Calculated properties

| Formula | Space group | Case | Method | Kinetic energy of the struck atom (at 650.73 fs) [eV] |
|---|---|---|---|---|
| hexagonal gallium mononitride (GaN) | P63mc | primary Ga recoil, wurtzite structure, bonded to 4 N, 192-atom cell at 0 K, kicked about 3° off [000-1], 69° from pointing at a bonded neighbour, on a line that passes 0.2 Å from the N atom 3.2 Å ahead, one trajectory after a recoil of 51.4 eV | r²SCAN molecular dynamics | 0.05 |